FrRbK₂OI₂ [I4mm] was studied in DD-RSH-CAM, where its theoretical smallest direct gap equals 4.117 eV. monoclinic BaBiO₃ [C2/m] (biaxially strained by +2% in the (001) plane, cell otherwise fixed) was studied in DFT-HSE06, where its theoretical smallest direct gap equals 1.743 eV. Within DFT-HSE06, Rb2LiSb [F-43m] is found to have a theoretical smallest direct gap of 1.454 eV. NbIrSn [F4̄3m] (-0.8% biaxial strain parallel to (001)) was studied in SCAN, where its theoretical smallest direct gap equals 1.335 eV. SiH₃I [Pmn2₁] (under 4.5 GPa) was studied in DD-r2SCANH, where its theoretical smallest direct gap equals 4.243 eV. ordered Ga₀.₅Al₀.₅BN₂ [R3m] (under 3 GPa) was studied in LAK, where its theoretical smallest direct gap equals 4.486 eV. Within HISS, BeZn₄S₄Te [R3m] (-1.2% strain applied along the [112̄0] axis) is found to have a theoretical smallest direct gap of 1.489 eV, an energy relative to the unstrained structure of 0.891 meV atom⁻¹ and a uniaxial normal stress (compression negative) of -1.181 GPa. Within r2SCAN+rVV10, TiPt₂S₃Se₃ [P3m1] (-1.5% biaxial strain parallel to (0001)) is found to have a theoretical smallest direct gap of 0.410 eV.